Calculated properties

With r²SCAN, we obtain for NaSbS$_2$ (C2/m, No. 12) a heat of formation of -0.79 eV per atom. With LDA, we obtain for Zn$_7$S$_5$Se$_2$ (C2/m, No. 12) a DOS within ~0.4 eV of E$_F$ of 0.238 states/eV per atom.